Compound	Symmetry	Case	experiment	Theory	Remark	Result
ordered Bi2Se0.5Te2.5	C2/m, no. 12	-	-	hybrid DFT (HSE06)	-	calculated band gap 0.2 eV
Mo2B3	Imm2, no. 44	-	-	revTPSS	doubtful: it includes the strain energy of another functional's geometry	formation energy -0.4 eV/atom
CsRbSe	P4/nmm, no. 129	-	-	PET-OMAD-S (machine-learned potential)	-	shear modulus (Hill average) 5.91 GPa; Young's modulus (Hill average) 15.51 GPa; elastic constant C11 22.87 GPa; elastic constant C12 5.08 GPa; elastic constant C13 10.92 GPa; elastic constant C33 27.84 GPa
ordered AgGa0.5Al0.5O2	P-6m2, no. 187	-	-	PET-OMAD-S+D3(BJ) (machine-learned potential)	-	volume 11 Å³/atom
LiBC	P-6m2, no. 187	-	-	DFT (PBEsol)	-	calculated band gap 0.0 eV
ordered Ga0.5Al0.5N	R3m, no. 160	pressure: 6 GPa	-	DD-r²SCANH	-	calculated band gap 4.9 eV
Ge2O3	R-3, no. 148	-	-	rVV10	-	formation energy -1.5 eV/atom
ordered Rb0.5Na0.5MgBi	P4mm, no. 99	-	-	PBEsol+D3(BJ)	-	formation energy -0.5 eV/atom
MgZnSnO4	Imma, no. 74	-	-	r²SCAN+D3(BJ)	doubtful	hole mass (harmonic mean over directions) 1.679 m_e
Sr3SeTe2	P-3m1, no. 164	-	-	DFT (PBEsol)	-	elastic constant C13 27.45 GPa; elastic constant C33 60.91 GPa; elastic constant C44 32.54 GPa; Poisson's ratio (Hill average) 0.243; longitudinal speed of sound in a polycrystal 3.800 km/s; transverse speed of sound in a polycrystal 2.215 km/s
Cu3Ge	P4/mmm, no. 123	at the lattice parameters of Pd3Ge	-	DFT (r2SCAN)	-	mean distance to the nearest neighbour 2.722 Å; mean distance from the Cu site to its first shell of neighbours 2.819 Å
Ti6Al2O	Fm-3m, no. 225	-	-	MACE-MPA-0 (machine-learned potential)	-	volume 15 Å³/atom
Ba6STeSe4	C2/m, no. 12	-	-	hybrid DFT (HSE06)	-	calculated band gap 2.7 eV
ZrGa2Si	P4/mmm, no. 123	-	-	hybrid DFT (HSE06)	without LO-TO splitting	highest zone-center phonon 284 cm-1
MgAgZn	Imma, no. 74	-	-	MACE-MPA-0 (machine-learned potential)	-	lowest optical phonon at the zone centre (negative if imaginary) 36.95 cm⁻¹
BaCaCdTe3	Cmcm, no. 63	-	-	hybrid DFT (HSE06)	-	calculated band gap 2.2 eV
CaSrGaSi	Amm2, no. 38	-	-	hybrid DFT (HSE06)	doubtful	mean Fermi velocity 5.133 10⁵ m/s
RuLiZn2	P4/mmm, no. 123	-	-	hybrid DFT (HSE06)	-	bulk modulus 121 GPa
ScPtZn	P-62m	-	-	PET-MAD-S 1.6 (machine-learned potential)	-	shear modulus (Hill average) 29.77 GPa; Young's modulus (Hill average) 82.43 GPa; elastic constant C11 173.3 GPa; elastic constant C12 107.5 GPa; elastic constant C13 110.4 GPa; elastic constant C33 113.7 GPa
Sr3AsP	P3m1, no. 156	-	-	hybrid DFT (HSE06)	doubtful: it includes the strain energy of another functional's geometry	energy of mixing from Sr3P2 and Sr3As2 in the P-3m1 structure 2.620 meV/atom
MgSnO3	P21/m, no. 11	-	MgSnO3 (phase not stated): optical gap = 3.38 eV (film, direct allowed, spray-deposited from 1:1 Mg:Sn solution, annealed at 500 C, Tauc plot)	rVV10	-	calculated band gap 1.2 eV
TiNbGeC	P63mc, no. 186	-	-	DFT (LDA)	-	volume 13 Å³/atom
In6NP2As3	P3m1, no. 156	+2% (0001) biaxial strain	-	PET-OMAD-S (machine-learned potential)	-	volume 26 Å³/atom
ordered GeS0.2Se0.4Te0.4	I4mm, no. 107	-	-	MACE-MPA-0 (machine-learned potential)	without LO-TO splitting	highest zone-center phonon 237 cm-1